Compound	Symmetry	System	Theory	Remark	Result
Ni2Si (dinickel silicide)	#62	-	DFT (PBE)	-	N(E) within ~0.4 eV of EF 0.419 states/eV per atom
intermetallic CoAgAl2	#123	Ge dopant on an Al site, under -2.4% of biaxial strain in the (001) plane (on the ordered crystal's own axes), 6.25% Ge	DFT (PBEsol)	-	a 2.786 angstrom; lattice parameter c 6.988 angstrom; average distance from the impurity site to the 4 nearest atoms 2.404 angstrom; relative change in volume per atom 0.495 %
Pt4S3Se4Te	#6	free-standing 2D crystal, 1 layer	PBE+D3(BJ)	-	formation energy from the elements -0.31 eV/atom
Co3Si	P63/mmc	(0001) surface, 7.9 Å film	DFT-LDA	-	N(E) within ~0.2 eV of EF 1.513 states/eV per atom; spin polarization around the Fermi energy -58.53 %; largest atomic spin magnetic moment 1.183 Bohr magnetons
AgAu	P4/mmm	(101) surface, 14.1 Å film	DFT (PBEsol)	-	average nearest-neighbor distance 2.850 angstrom; slab thickness d between the centres of the outermost atoms 11.74 angstrom; smallest interatomic separation 2.839 angstrom
TiSn3S7Se	-	neutral missing Sn atom (next to 5 S and 1 Se) in a sheet, 36-atom cell, from the pure elements	DFT (PBEsol)	doubtful: it includes the strain energy of another functional's geometry	formation energy 3.34 eV
Pb4SSe2Te	#8	-	rev-vdW-DF2	-	conduction-band effective mass 0.15 m_e
B6As	R-3m	Si substituting for As, 1 in 4	DFT (PBE)	doubtful: it includes the strain energy of another functional's geometry	substitution energy E_sub 1.53 eV